First-principles data

According to PBE0-D3(BJ), the gas-phase reaction Ba(OAc)2 → Ba(OAc) + OAc (remark: not checked against measurements) has a bond-breaking enthalpy at 298 K of 497.7 kJ mol⁻¹ and a ΔrS(298 K, 1 bar) of 158 J/(mol K).
According to ωB97M(2)//PBE0-D3(BJ), the gas-phase reaction PH2(OH) → PH2 + OH (remark: not checked against measurements) has a bond-breaking enthalpy at 298 K of 375.7 kJ mol⁻¹.